HSE06 gives In₄N₂PAs (I4̄, tetragonal) a computed band gap of 0.32 eV.